Calculated properties

Compound	Theory	Ge-H distance (broken bond, in the product) [Å]	Ge-H Mayer bond order (broken bond, in the product)	Mo-Ge distance (new bond in the product) [Å]	Mo-Ge Mayer bond order (new bond in the product)	Mo-H distance (new bond in the product) [Å]	Mo-H Mayer bond order (new bond in the product)
gas-phase oxidative addition MoCp2 + GeH4 → MoH(GeH3)Cp2	ωB97X-D3(BJ)	2.49	0.03	2.56	0.89	1.68	0.81